DFT results

## Al₆PAs₅ in Cm
DFT-HSE06 results
calculated lowest direct band-gap energy E_dir: 2.380 eV

## Ba₄SbTe₂Cl in I4/mmm, (100) face, 3.4 Å slab
DFT-HSE06 results
calculated lowest direct band-gap energy E_dir: 1.371 eV